DFT results

Formula & System & Method & Remark & Weakening of adsorption relative to the clean surface (positive if weaker) [eV] \\
\hline
NH$_{2}$(ad) on a Rh(111) slab preloaded with 1.9 acac ligands per nm² & 1.57 nm² cell, acac: acetylacetonate & RPBE//rev-vdW-DF2 & the same calculation in rev-vdW-DF2 missed its lab check on clean surfaces; the clean surface's cell may differ in width & 0.06 \\
H2 adsorbed on Ru(0001) precovered with 2.9 tmm per nm² & 1.02 nm² cell, tmm: trimethylenemethane & RPBE//rev-vdW-DF2 & the same calculation in rev-vdW-DF2 missed its lab check on clean surfaces; an adsorbed state may be short-lived; it may split as it lands & 0.37 \\
NH$_{2}$ adsorbed on the Mo(110) surface with 1.7 preadsorbed Cp ligands per nm² & 1.75 nm² cell & optB88-vdW//rev-vdW-DF2 & the same calculation in rev-vdW-DF2 missed its lab check on clean surfaces; the clean surface's cell may differ in width & 0.09 \\
Ir(EtCp)(cod) adsorbed on Ir(111) precovered with 7.4 O per nm² & 1.61 nm² cell, cod: 1,5-cyclooctadiene & r2SCAN+rVV10//rev-vdW-DF2 & the same calculation in rev-vdW-DF2 missed its lab check on clean surfaces; includes a transfer of charge that depends on the cell, and is probably overstated; it binds differently on the clean surface & 0.04 \\